Compound	Symmetry	Functional	Remark	Pd2P–Pd2Bi mixing energy (Cmc21 endmembers as reference) [meV per atom]
Pd8Bi3P	Cm	AM05	doubtful: it includes the strain energy of another functional's geometry	-20.60